DFT results

| crystal | symmetry | case | theory | remark | oxygen 1s core-electron binding energy minus its value at the same site in the defect-free lattice [eV] | O 1s XPS chemical shift vs. the mean of all oxygen sites in the defect-free crystal [eV] | final-state term of the O 1s CLS (referenced to the equivalent site in the defect-free bulk) [eV] |
|---|---|---|---|---|---|---|---|
| monoclinic HfO2 | P2_1/c, No. 14 | Mg_Hf–Cu_i, charge +1, atom: O with 1 Cu at 1.82 Å, 2 Hf at 2.16 to 2.23 Å and 1 Mg at 2.24 Å, 1.8 Å from the defect | r²SCAN ΔSCF | such values missed their lab check; less sure, as charge may have moved towards the hole | 0.65 | 0.40 | -0.58 |